First-principles data

Compound	Space group	Case	Theory	Near-Fermi-level density of states (DOS, window half-width ≈ 0.2 eV) [states/eV per atom]
BNZr₂	Cmcm, orthorhombic	-	r2SCAN+rVV10	0.279
Nb2WMo8	C2/m	(001) surface, 20.4 Å film	DFT (PBEsol)	0.713